tetragonal sodium tantalum oxide [P4/mbm] was studied in DFT-r2SCAN, where its computed least direct gap with spin-orbit coupling equals 3.18 eV. In experiments on NaTaO3 (perovskite, Pnma), the band gap is 4.0 eV (approximate).
xilingolite (Pb₃Bi₂S₆) was studied in r2SCAN+rVV10, where its computed least direct gap with spin-orbit coupling equals 0.26 eV.
Rb₂LiPbBr₅ [Cmc2₁] was studied in r2SCAN+rVV10, where its computed least direct gap with spin-orbit coupling equals 2.88 eV.
Within r2SCAN+rVV10, C₃H₅CuIN₃S [P2₁/c] is found to have a computed least direct gap with spin-orbit coupling of 2.59 eV.
Within r2SCAN+rVV10, BaAg2SnTe3Se [P1] is found to have a computed least direct gap with spin-orbit coupling of 0.27 eV.
Within r2SCAN+rVV10, LiTlScCl5 [C2/c] is found to have a computed least direct gap with spin-orbit coupling of 3.31 eV.
ordered Hg₀.₅Cd₀.₅CO₃ [C2/c] was studied in DFT-r2SCAN, where its computed least direct gap with spin-orbit coupling equals 2.24 eV.
Within r2SCAN+rVV10, Cs₂NiSb₂ [Cmcm] is found to have a computed least direct gap with spin-orbit coupling of 0.63 eV.
SrPbTe2 [R-3m] was studied in r2SCAN+rVV10, where its computed least direct gap with spin-orbit coupling equals 1.13 eV.
NaPb₂AcS₄ [I4/mmm] was studied in r2SCAN+rVV10, where its computed least direct gap with spin-orbit coupling equals 0.40 eV.
Within DFT-r2SCAN, TiIrSn [Cm] is found to have a computed least direct gap with spin-orbit coupling of 0.85 eV.
Within r2SCAN+rVV10, C10H4F2I2N2 [C2/c] is found to have a computed least direct gap with spin-orbit coupling of 3.34 eV.
Within DFT-r2SCAN, K2AgAuH6 [I4/mmm] is found to have a computed least direct gap with spin-orbit coupling of 1.78 eV.
Cs₂RbIF₆ [P1̄] was studied in DFT-r2SCAN, where its computed least direct gap with spin-orbit coupling equals 3.61 eV.